{"compound": "Mg1 Na1 Sb1", "space_group": "P4/nmm", "system": "temperature: 900, bands: hse06, carriers: holes, doping: 19", "method": "AMSET without the carriers' screening of phonons (r²SCAN's bands fitted to HSE06's, with spin-orbit coupling)", "p-type carrier mobility at 900 K computed with AMSET [cm²/Vs]": 6, "μh (AMSET, 900 K, second-best axis) [cm²/Vs]": 9, "fraction of hole scattering due to polar phonons in the pure crystal at 900 K [%]": 93, "intrinsic hole–polar-phonon scattering rate at 900 K [per ps]": 353.2, "μp from AMSET at 900 K and 10¹⁹ holes/cm³ [cm²/Vs]": 6, "AMSET-predicted p-type electrical conductivity at a carrier density of 10¹⁹ cm⁻³ and T = 900 K [S/cm]": 10}
{"compound": "Sn3O4", "space_group": "P42/mbc", "system": "temperature: 900, bands: hse06, carriers: holes, doping: 19", "method": "AMSET without the carriers' screening of phonons (r²SCAN's bands fitted to HSE06's, with spin-orbit coupling)", "p-type carrier mobility at 900 K computed with AMSET [cm²/Vs]": 1, "μh (AMSET, 900 K, second-best axis) [cm²/Vs]": 1, "fraction of hole scattering due to polar phonons in the pure crystal at 900 K [%]": 91, "intrinsic hole–polar-phonon scattering rate at 900 K [per ps]": 612.1, "μp from AMSET at 900 K and 10¹⁹ holes/cm³ [cm²/Vs]": 1, "AMSET-predicted p-type electrical conductivity at a carrier density of 10¹⁹ cm⁻³ and T = 900 K [S/cm]": 2}
{"compound": "Pt2 Se2 Si1 Sn1", "space_group": "R3", "system": "temperature: 900, bands: hse06, carriers: holes, doping: 19", "method": "AMSET without the carriers' screening of phonons (r²SCAN's bands fitted to HSE06's, with spin-orbit coupling)", "p-type carrier mobility at 900 K computed with AMSET [cm²/Vs]": 56, "μh (AMSET, 900 K, second-best axis) [cm²/Vs]": 56, "fraction of hole scattering due to polar phonons in the pure crystal at 900 K [%]": 89, "intrinsic hole–polar-phonon scattering rate at 900 K [per ps]": 54.2, "μp from AMSET at 900 K and 10¹⁹ holes/cm³ [cm²/Vs]": 47, "AMSET-predicted p-type electrical conductivity at a carrier density of 10¹⁹ cm⁻³ and T = 900 K [S/cm]": 76}